First-principles data

- Cd3S2Se (space group P3m1, No. 156), -1% biaxial strain in the (0001) plane: GW (G0W0 from PBE) calculated VBM–CBM gap 1.3 eV
- V3Pd5Pb2 (space group R-3m): GGA-PBE atomic volume 17 A^3/atom
- HfNbO6Pb2 (space group P4/mmm, No. 123): r²SCAN N(E) within ~0.2 eV of E_F 0.370 states/eV per atom
- Ba2LaNbO6 (space group C2/m), -3.6% biaxial strain in the (001) plane, other dimensions held: PET-OMAD-S (machine-learned potential) (remark: without LO-TO splitting) highest phonon wavenumber at q = 0 (without LO–TO splitting) 779 cm-1
- AlCu2InO4 (space group P-3m1, No. 164): MACE-MPA-0+D3(BJ) (machine-learned potential) (remark: without LO-TO splitting) highest phonon wavenumber at q = 0 (without LO–TO splitting) 732 cm-1
- Sc3NiBC3 (space group Cm): GGA-PBE ΔH_f -0.5 eV/atom
- AlCMn2Sc (space group P4/mmm, No. 123), spins alternating (110) planes: GGA-PBEsol atomic volume 13 A^3/atom
- CN4Ti4V (space group R3m, No. 160): PET-OMat-S (machine-learned potential) atomic volume 10 A^3/atom